Computed values

- Ba2Ca2BiAsO (I4mm): HSE06 + SOC undoped electrical conductivity over relaxation time along the a axis at 300 K 0.00086 ×10¹⁸ per Ω m s, undoped electrical conductivity over relaxation time along the a axis at 600 K 0.10 ×10¹⁸ per Ω m s, undoped electrical conductivity over relaxation time along the a axis at 900 K 0.64 ×10¹⁸ per Ω m s, intrinsic σ/τ along c at 300 K 6.4e-05 ×10¹⁸ per Ω m s, intrinsic σ/τ along c at 600 K 0.0073 ×10¹⁸ per Ω m s, intrinsic σ/τ along c at 900 K 0.039 ×10¹⁸ per Ω m s
- AuO (C2/c): r2SCAN + SOC (remark: The undoped crystal's own electrons and holes change the coefficient by 10 μV/K or more up to 10²⁰ per cm³ at 300 K, up to 10²¹ at 600 K and up to 10²¹ at 900 K, and the second set's often at heavier doping and lower temperature too. Those values, of which some even have their sign reversed, hang on the overlap, and on giving electrons and holes the same relaxation time. r2SCAN can close a real gap. HSE06 gives these bands a gap of 0.08 eV) smallest eigenvalue of the σ/τ tensor at zero doping and 300 K 8.1 ×10¹⁸ per Ω m s, smallest eigenvalue of the σ/τ tensor at zero doping and 600 K 9.7 ×10¹⁸ per Ω m s, smallest eigenvalue of the σ/τ tensor at zero doping and 900 K 11 ×10¹⁸ per Ω m s
- CaYAgSe3 (P21/m): r2SCAN + SOC (remark: The undoped crystal's own electrons and holes change the coefficient by 10 μV/K or more up to 10¹⁸ per cm³ at 900 K, and the second set's often at heavier doping and lower temperature too. Those values hang on the gap, and on giving electrons and holes the same relaxation time. r2SCAN usually makes a gap too narrow. HSE06 gives these bands a gap of 1.52 eV) σ/τ at zero doping and T = 600 K 0.00017 ×10¹⁸ per Ω m s, σ/τ at zero doping and T = 900 K 0.0096 ×10¹⁸ per Ω m s
- Hg4ZnTe5 (R3m): r2SCAN + SOC (remark: The undoped crystal's own electrons and holes change the coefficient by 10 μV/K or more up to 10¹⁹ per cm³ at 300 K, up to 10¹⁹ at 600 K and up to 10²⁰ at 900 K, and the second set's often at heavier doping and lower temperature too. Those values, of which some even have their sign reversed, hang on the overlap, and on giving electrons and holes the same relaxation time. r2SCAN can close a real gap) undoped electrical conductivity over relaxation time along the a axis at 300 K 0.69 ×10¹⁸ per Ω m s, undoped electrical conductivity over relaxation time along the a axis at 600 K 1.7 ×10¹⁸ per Ω m s, undoped electrical conductivity over relaxation time along the a axis at 900 K 3.0 ×10¹⁸ per Ω m s